DFT results

Within r2SCAN ΔSCF, the N–vacancy pair (N_Si–V_Si) in Si (charge +1, atom: N with 3 Si at 1.84 Å, part of the defect) (remark: such values missed their lab check; one k-point can split like atoms by about 0.3 eV) is found to have a N 1s BE shift referenced to the nitrogen-on-silicon defect with charge -1 of 0.84 eV, an initial-state component of the N 1s XPS chemical shift, referenced to nitrogen substituting for silicon in the -1 charge state of 0.65 eV and a final-state contribution to the N 1s core-level shift relative to N on the Si site in charge state -1 of 0.19 eV.
Within PBEsol, the (110) surface of Mo is found to have an E_vac − EF of 4.72 eV.
the O site occupied by F in a stack of amorphous Ta2O5 between two TiN(001) contacts with an extra 5.2 O per nm² (2.0 Å from the electrode's outer plane at interface 1, at a site bonded to 1 Ta + 1 Ti, 8.6×10¹³ per cm²) was studied in r2SCAN (remark: one site in one model; not checked against measurements), where its ΔEf at the gate-electrode Fermi level, F2 and O2 molecules as references equals -0.53 eV.
Within r2SCAN on HSE06 geometries, Li on Zn's site in InGaZnO4 (P2/m) (Ga and Zn ordered in rows, charge +1, spin 1, about C1 symmetry, nucleus: Ga with 5 O at 1.85 to 2.10 Å, 1.98 Å from the atom with the most spin, mean of 2 alike) is found to have a ⁶⁹Ga quadrupolar coupling constant CQ of 18.0 MHz and a Voronoi atomic spin population ρ of -0.009 electrons.
Within DD-PBE0, interstitial H in amorphous In-Zn oxide (In:Zn = 2:1) (mean over samples) (remark: a learned potential made the glass; the activation energy is too high, to judge by measurements) is found to have a long-range migration barrier from the lowest-energy site, charge state +1 of 1.39 eV.
Within PBEsol, polar orthorhombic HfO2 (space group Pca2₁) ((011) film at +1% biaxial strain, uniform polarization reversal with oxygen crossing the cation planes, through Pbcm) (remark: not checked against measurements) is found to have a ferroelectric switching energy barrier of 170.6 meV per formula unit and a ferroelectric polarization Ps along c, half of the total reversal 2P_s of 69.0 μC cm⁻².
H interstitial in amorphous In-Ga-Zn-O (In:Ga:Zn = 2:2:1) (168-atom sample no. 3) was studied in r2SCAN (remark: a learned potential made the glass; not checked against measurements), where its average site energy over all O sites, referenced to the lowest-energy configuration found, q = +1 equals 0.88 eV and its σ(E) across all O sites at charge +1 equals 0.44 eV.
ion-pair production in the gas phase (e + ReO2Cl3 → ReO2Cl2⁺ + Cl⁻ + e) was studied in ωB97M-V//ωB97X-D3(BJ) (remark: not checked against measurements), where its thermodynamic threshold energy at 0 K equals 7.24 eV.